{"compound": "clean Si0.5Ge0.5(001)-(2×1) strained to Si (−2.0%)", "system": "reaction Si2H6(g) → Si2H5* + H* (dissociative adsorption) at the two atoms of one dimer (bare Si and bare Si), 2.36 nm² simulation cell", "method": "HSE06-D3(BJ)//r2SCAN+rVV10", "remark": "not checked against measurements; one random arrangement of the alloy", "adsorption energy before reaction (negative if bound) [eV]": -0.77, "reaction energy (from the separated reactants to the product) [eV]": -2.69}
{"compound": "reaction Ru(C2H5)Cp(CO)2* → Ru(cyclo[CCHCHCHCH])(C2H5)(CO)2* + H* on Ru(0001) precovered with 3.1 C2H5 per nm²", "system": "periodic surface cell of 1.59 square nanometres", "method": "optB88-vdW//rev-vdW-DF2", "remark": "the same calculation in rev-vdW-DF2 missed its lab check on clean surfaces' barriers", "activation barrier from the adsorbed reactant [eV]": 0.67, "energy of the transition state relative to the gas-phase reactant [eV]": -2.08, "energy of the transition state less that on the clean surface, both relative to the gas [eV]": 0.26}
{"compound": "Al", "space_group": "Fm-3m", "system": "free-standing 2.66 nm diameter [110] nanowire, 99 atoms per repeat", "method": "r²SCAN", "remark": "not checked against measurements", "excess energy over the bulk crystal (0 K) [eV/atom]": 0.159, "excess energy per nominal surface area (0 K) [J/m²]": 1.07}
{"compound": "amorphous MoO3 surface bearing 4.1 OH groups per square nanometer, a model of the native oxide on Mo metal", "system": "reaction O-H* + Mo(NMe2)4 → O-Mo(NMe2)3* + HNMe2 (Mo(NMe2)4 = tetrakis(dimethylamido)molybdenum), 10 Pa gas pressure, 1.46 nm² cell", "method": "transition-state theory on optB88-vdW//r2SCAN+rVV10", "remark": "r2SCAN+rVV10 missed its lab check on sticking probabilities; a higher saddle may lie on the way; a structure isn't fully relaxed; an unconfirmed saddle; one patch of a glass that a learned potential made", "Arrhenius activation energy of the reaction from the adsorbed state (250 °C) [eV]": 0.88, "log10 of the rate constant of the reaction from the adsorbed state in s⁻¹ (250 °C)": 3.3, "log10 of the reaction probability per collision (250 °C)": 0.0}